PbCdSn₂Se₄ [Pmmm, no. 47]
functional: HSE06
heat of formation: -0.5 eV atom⁻¹

BaPbMgO₂Br₂ [Cm, no. 8]
functional: PBEsol
mean atomic volume: 23 Å3/atom

AlInO2 [I4mm]
functional: evGW0@r²SCAN
calculated energy band gap: 4.0 eV

Hf2Ge [I4/mcm], -0.5% uniaxial strain along [110]
functional: LDA
D(E) averaged from about 0.2 eV below to about 0.2 eV above EF: 0.404 states/eV per atom
elastic strain energy: 0.344 meV per atom
σ (uniaxial, tension positive): -1.142 GPa

barium hydride nitride [P3̄m1, no. 164]
functional: evGW0@PBEsol
calculated minimum direct band gap: 2.492 eV

Mg7Sn [P-6m2]
functional: PBEsol
resistivity ρ at 300 K: 14 micro-ohm cm

CaV2O5 [Pmmn]
functional: SOGGA
calculated energy band gap: 0.4 eV

HfRuSi [Pnma, no. 62]
functional: PET-OMAD-S (machine-learned potential)
remark: without LO-TO splitting
highest-frequency Γ mode without LO–TO splitting: 402 cm-1